First-principles data

1. Cd2TiSnO6 (space group R3), neutral Ti vacancy, 40-atom cell: LAK total spin moment per cell 4 μB, highest spin magnetic moment among all atomic sites 0.630 μB
2. Hf3ZrSe8 (space group P2/m), neutral Hf vacancy (site 1 of 3), 24-atom cell: vdW-DF-C09 (remark: doubtful) total spin moment per cell 0.005 μB
3. zinc-blende ZnO, neutral Zn vacancy, 32-atom cell: PBE0 (remark: doubtful) total spin moment per cell 2 μB
4. Ge3SiO8 (space group P2/m), N-on-O substitution (site 3 of 4), 6.25% N: GGA-PBE total spin moment per cell 1 μB
5. Y2CN3Br (space group Cmmm), Ge substituting for N (next to 4 Y), 1 in 12: GGA-PBEsol total spin moment per cell 1 μB, highest spin magnetic moment among all atomic sites 0.316 μB
6. LuScTi2O7 (space group C2), vanadium-on-Ti substitution, 25% V: LDA+U total spin moment per cell 1 μB, highest spin magnetic moment among all atomic sites 0.942 μB
7. YLuTa2O8 (space group P2), Ti-on-Ta substitution (site 2 of 2), 1 in 4: vdW-DF-C09 total spin moment per cell 0.980 μB, highest spin magnetic moment among all atomic sites 0.133 μB
8. LaSc2RuO6 (space group R3), P substituting for O (3-fold site), 1 in 24: GGA-PBEsol total spin moment per cell 4.906 μB, highest spin magnetic moment among all atomic sites 0.686 μB
9. titanium orthosilicate (space group F-43m), neutral Ti vacancy, 24-atom cell: GGA-PBEsol total spin moment per cell 4 μB, highest spin magnetic moment among all atomic sites 0.617 μB
10. defect chalcopyrite cadmium gallium telluride, neutral Ga vacancy (site 2 of 2), 35-atom cell: GGA-PBE total spin moment per cell 1 μB, highest spin magnetic moment among all atomic sites 0.094 μB
11. Ta2NiS5 (space group Cmcm), La substituting for Ta, 12.5% La: PBE+D3(BJ) total spin moment per cell 0.084 μB, highest spin magnetic moment among all atomic sites 0.030 μB
12. beta-MoSi2 (space group P6222), V substituting for Mo, 16.7% V: revPBE (remark: doubtful) total spin moment per cell 0.361 μB, highest spin magnetic moment among all atomic sites 0.200 μB
13. SnSi5C6 (space group P3m1), neutral Si vacancy (site 5 of 5), 36-atom cell: SCAN (remark: doubtful: the moment doesn't fit the electron count, so bands are partly filled on this k-mesh) total spin moment per cell 3.54 μB, highest spin magnetic moment among all atomic sites 0.441 μB
14. Mo2SeS3, In-on-Mo substitution (next to 4 S and 2 Se) in a sheet, 25% In: PBE+rVV10L total spin moment per cell 0.991 μB, highest spin magnetic moment among all atomic sites 0.173 μB
15. Ge3Si3N8 (space group R3), C-on-N substitution (next to 3 Si), 1 in 16: r²SCAN total spin moment per cell 1 μB, highest spin magnetic moment among all atomic sites 0.381 μB
16. In3Al2P2As3 (space group Cm), Pb-on-In substitution (next to 1 As and 3 P), 1 in 9: DFT-LDA (remark: doubtful) total spin moment per cell 0.332 μB, highest spin magnetic moment among all atomic sites 0.035 μB
17. InGaS2 (space group P-6m2), P-on-S substitution (next to 3 Ga), 6.25% P: GGA-PBE (remark: doubtful: the moment doesn't fit the electron count, so bands are partly filled on this k-mesh) total spin moment per cell 0.562 μB, highest spin magnetic moment among all atomic sites 0.084 μB
18. HfZr3O8 (space group Pmm2), Sc-on-Zr substitution (site 2 of 2), 1 in 6: GGA-PBE (remark: doubtful) total spin moment per cell 0.000 μB, highest spin magnetic moment among all atomic sites 0.000 μB
19. PbMnI4 (space group R-3m), Cl-on-I substitution (next to 3 Mn), 1 in 16: PBE+D3(BJ) total spin moment per cell 20 μB, highest spin magnetic moment among all atomic sites 4.459 μB
20. CoNi3Al4 (space group Im-3m), Sn substituting for Al, 1 in 16: GGA-PBEsol (remark: doubtful) total spin moment per cell 2.132 μB
21. In4TeSe2S (space group P3m1), Sb-on-Se substitution (site 2 of 2), 1 in 8: PBE+D3(BJ) (remark: doubtful: the moment doesn't fit the electron count, so bands are partly filled on this k-mesh) total spin moment per cell 0.543 μB, highest spin magnetic moment among all atomic sites 0.053 μB
22. InGa2AlP4 (space group Cm), neutral Ga vacancy (site 1 of 2), 32-atom cell: GGA-PBEsol (remark: doubtful) total spin moment per cell 0.095 μB, highest spin magnetic moment among all atomic sites 0.011 μB
23. Ga3Al4P7 (space group R3m), Sn-on-P substitution (site 4 of 7), 3.57% Sn: DFT-LDA (remark: doubtful: the moment doesn't fit the electron count, so bands are partly filled on this k-mesh) total spin moment per cell 0.555 μB, highest spin magnetic moment among all atomic sites 0.212 μB
24. La5YO9 (space group P3m1), Ba-on-La substitution (site 4 of 5), 1 in 15: DFT-LDA (remark: doubtful) total spin moment per cell 0.196 μB, highest spin magnetic moment among all atomic sites 0.017 μB
25. InAlO3 (space group R3m), N-on-O substitution (site 1 of 3), 8.33% N: PBE+D3(BJ) total spin moment per cell 1 μB, highest spin magnetic moment among all atomic sites 0.385 μB
26. 2H-molybdenum disulphide (space group P63/mmc), Bi-on-Mo substitution, 1 in 8: DFT-LDA (remark: doubtful) total spin moment per cell 0.000 μB, highest spin magnetic moment among all atomic sites 0.000 μB
27. SrTaNO2 (space group C2/m), neutral Ta vacancy (site 2 of 3), 40-atom cell: r²SCAN (remark: doubtful) total spin moment per cell 5 μB
28. rock-salt cesium chloride, S-on-Cl substitution, 1 in 16: GGA-PBEsol total spin moment per cell 1 μB, highest spin magnetic moment among all atomic sites 0.431 μB
29. Mg3Zn2O5 (space group I4/mmm), In-on-Zn substitution, 25% In: DFT-LDA (remark: doubtful) total spin moment per cell 0.001 μB, highest spin magnetic moment among all atomic sites 0.000 μB
30. TiSn2SSe5 (space group P3m1), neutral Ti vacancy, 36-atom cell: r²SCAN+rVV10 (remark: doubtful: the moment doesn't fit the electron count, so bands are partly filled on this k-mesh) total spin moment per cell 0.667 μB, highest spin magnetic moment among all atomic sites 0.091 μB
31. magnesia (space group Fm-3m), Bi-on-Mg substitution, 6.25% Bi: DFT-LDA (remark: doubtful) total spin moment per cell 0.001 μB, highest spin magnetic moment among all atomic sites 0.000 μB
32. marcasite-type ruthenium diantimonide (space group Pnnm), Ag-on-Ru substitution, 1 in 8: GGA-PBE (remark: doubtful: the moment doesn't fit the electron count, so bands are partly filled on this k-mesh) total spin moment per cell 0.516 μB, highest spin magnetic moment among all atomic sites 0.150 μB